Task: estimate the DFT-HSE06 result for Te on the Ga site in monoclinic Al1 Ga1 Te3 [Cc] (remark: further charges may be stable).
Answer: (−/2−) charge transition level above the VBM 1.35 eV, (−/2−) charge transition level below the CBM 0.05 eV, (2−/3−) charge transition level above the VBM 1.39 eV and (2−/3−) charge transition level below the CBM 0.01 eV